Calculated properties

formula & symmetry & functional & remark & piezoelectric strain coefficient (d14) [pC/N] & piezoelectric strain coefficient (d15) [pC/N] & piezoelectric strain coefficient (d31) [pC/N] & piezoelectric strain coefficient (d36) [pC/N] \\
\hline
SnBe2SiP4 & I-4 & r²SCAN & signs depend on the cell's orientation & -1.2 & -0.3 & -0.4 & -0.7 \\